First-principles data

1. 4H-SiC(0001), with one H on each top Si atom, after adsorbing 6.1 HF per nm², removal of one surface atom as SiHF2(g), 0.98 nm² cell: r2SCAN+rVV10 (remark: not checked against measurements; a rebuilt layer, which a real surface needn't reach; an upper bound; on the hexagonally stacked one of this polytype's two terraces) removal energy at the easiest site found, with any ligands taken from the surface 3.08 eV